## ordered Sn0.5Ge0.5S (Pm, monoclinic)
r2SCAN meta-GGA results
hole effective mass (harmonic mean over directions): 0.222 m0

## Ca3 O1 Sn1 (Pm-3m, cubic), in the unit cell of Sr3SnO
optB86b-vdW results
Voigt–Reuss–Hill shear modulus: 29.34 GPa
isotropic Young's modulus in the Voigt–Reuss–Hill (VRH) scheme: 61.34 GPa
elastic stiffness c11: 51.05 GPa
elastic stiffness c12: 8.21 GPa
elastic stiffness c44: 36.22 GPa